{"compound": "α-cristobalite SiO2(101) with 4.9 single silanols per nm²", "system": "band of the Si-O stretch of OH bonded to Hf and Si (one mode per cell) at the reacting site after the step O-Hf(OMe)3* + H2O → O-Hf(OH)(OMe)2* + MeOH (earlier: Hf(OMe)4 monomer binds at O-H and loses OMe as MeOH), 1.6 nm² cell", "method": "r²SCAN+rVV10", "remark": "not checked against measurements; the product may have lower forms", "IR intensity per cell with the field normal to the surface [km/mol]": 58}
{"compound": "clean Si(001)-2×1", "system": "band of the Ge-Si stretch of SiH2 bonded to Cl and Ge (one mode per cell) at the reacting site after the step SiH3Cl(g) → SiH2Cl* + H* (at neighbouring atoms of two dimers in one row (bare Si and bare Ge)), 2.4 nm² cell", "method": "PBEsol", "remark": "not checked against measurements; the product may have lower forms", "IR intensity per cell with the field normal to the surface [km/mol]": 0.2}